First-principles data

Calculations on the reaction Li(N2H4)* + F* → Li vacancy + LiF(N2H4)(g) at a top Li atom (originally bonded to 5 F) on LiF(100) (1.18 nm² cell) with ωB97M-V//r2SCAN+rVV10 (remark: not checked against measurements) yield a desorption energy of the etch product of 3.59 eV.
With RPBE//r2SCAN+rVV10, we obtain for the reaction Co(CH3)* + F* → Co vacancy + CoF(CH3)(g) at a top Co atom (originally bonded to 5 F) on CoF2(110) (1.25 nm² cell) (remark: not checked against measurements; its electronic state is in doubt) a desorption energy of the etch product of 1.22 eV.
Calculations on the reaction Co(dmae)2* → Co vacancy + Co(dmae)2(g) (dmae = 2-dimethylaminoethoxide) at a top Co atom (originally bonded to 5 Cl) on CoCl2(10-14) (1.49 nm² cell) with HSE06-D3(BJ)//r2SCAN+rVV10 (remark: not checked against measurements) yield a desorption energy of the etch product of 3.84 eV.
With RPBE//r2SCAN+rVV10, we obtain for the reaction YCl3(N2H4)* + 3 H* (on O) → Y vacancy holding 3 H + YCl3(N2H4)(g) at a top Y atom (originally bonded to 5 O) on bare bixbyite Y2O3(111) surface (1.94 nm² cell) (remark: not checked against measurements; a state may be metastable) a desorption energy of the etch product of 3.61 eV.
Calculations on the reaction Pd(PEt3)2* + 2 Cl* → Pd vacancy + PdCl2(PEt3)2(g) at a top Pd atom (originally bonded to 4 Cl) on α-PdCl2(110) (1.55 nm² cell) with r2SCAN+rVV10 (remark: not checked against measurements) yield a desorption energy of the etch product of 3.50 eV.
With rev-vdW-DF2//r2SCAN+rVV10, we obtain for the reaction Hf(acnac)2* + 2 F* → Hf vacancy + HfF2(acnac)2(g) (acnac = 4-iminopent-2-en-2-olate) at a top Hf atom (originally bonded to 6 F; already out on the surface, 6.3 Å from its lattice site) on F-terminated m-HfO2(-111) (18.3 F nm⁻²) (in a rebuilt form of the surface, 1.31 nm² cell) (remark: not checked against measurements; the surface has many rebuilt forms, and lower ones may exist; the surface is metastable, as it has a lower form) a desorption energy of the etch product of 3.17 eV.
With ωB97M-V//r2SCAN+rVV10, we obtain for the reaction Hf(C2H5)3* + F* → Hf vacancy + HfF(C2H5)3(g) at a top Hf atom (originally bonded to 6 F) on HfF4(-111) (1.78 nm² cell) (remark: not checked against measurements) a desorption energy of the etch product of 2.40 eV.
Calculations on the reaction Sn(PMe3)* + 4 F* → Sn vacancy + SnF4(PMe3)(g) at a top Sn atom (originally bonded to 5 O and 1 F) on fluorinated rutile SnO2(110) (9.3 F/nm²) (1.29 nm² cell) with rev-vdW-DF2//r2SCAN+rVV10 (remark: not checked against measurements; a state may be metastable; sensitive to the slab's thickness) yield a desorption energy of the etch product of 3.66 eV.
With r2SCAN+rVV10, we obtain for the reaction Hf(CNCH3)2* + 4 Cl* → Hf vacancy + HfCl4(CNCH3)2(g) at a top Hf atom (originally bonded to 4 O and 3 Cl) on chlorinated monoclinic HfO2(-111), with 9.2 Cl per nm² (1.31 nm² cell) (remark: not checked against measurements; a state may be metastable; includes the strain of a crowded layer; may include a rearrangement of the surface) a desorption energy of the etch product of 2.19 eV.
With RPBE//r2SCAN+rVV10, we obtain for the reaction ZnI2* → Zn vacancy + ZnI2(g) at a top Zn atom (originally bonded to 4 Cl) on ZnCl2(100) (δ polymorph) (1.82 nm² cell) (remark: not checked against measurements) a desorption energy of the etch product of 0.90 eV.
With rev-vdW-DF2//r2SCAN+rVV10, we obtain for the reaction CdI* + F* → Cd vacancy + CdFI(g) at a top Cd atom (originally bonded to 7 F) on CdF2(111) (1.50 nm² cell) (remark: not checked against measurements) a desorption energy of the etch product of 3.76 eV.
Calculations on the reaction Ca(Me2amd)* + F* → Ca vacancy + CaF(Me2amd)(g) (Me2amd = N,N'-dimethylacetamidinate) at a top Ca atom (originally bonded to 7 F) on CaF2(111) (1.52 nm² cell) with ωB97M-V//r2SCAN+rVV10 (remark: not checked against measurements) yield a desorption energy of the etch product of 5.55 eV.